formula  system  functional  remark  result
aqueous-phase scission of the gallium–oxygen bond in Ga(OH)₂(H₂O)-OGa(OH)₂(H₂O) (a molecular model for Ga₂O₃) by H₂O₂ (whose oxygen–oxygen bond stays intact)  3 added explicit waters, c(etchant) = 1 mol/L, via initial addition of the new group to the metal  ωB97M-V/SMD//B3LYP-D4  this method missed its lab check; includes the metal's uptake of water; the metal may hold too few waters; forms with a further bridge, which can be much lower, were left out  electronic energy of the 1st intermediate (target bond intact, non-water ligand added to the metal) minus the sum of the electronic energies of the isolated reactants -84.4 kJ/mol
aqueous-phase reaction of OH⁻ with SiF₃-SiH(SiH₃)₂ (Si cluster model) that breaks the Si-Si bond  3 extra explicit H2O, [etchant] = 1 M, associative pathway  ωB97M-V/SMD//B3LYP-D4  this method missed its lab check  electronic energy of adduct IM1 with respect to the separated reactants -151.5 kJ/mol; electronic energy of TS2 (Si–Si bond cleavage) relative to separated reactants -97.1 kJ/mol; electronic energy of the post-cleavage intermediate Int2 (new ligand on the central atom) relative to the separated-reactant asymptote -106.3 kJ/mol; TS3 electronic energy (H transfer, vs. free reactants) -100.4 kJ/mol; electronic energy of the third intermediate relative to the separated reactants, with the bond broken and a new group on the center -94.8 kJ/mol; Eel(TS4, H transfer) − Eel(separated reactants) -87.7 kJ/mol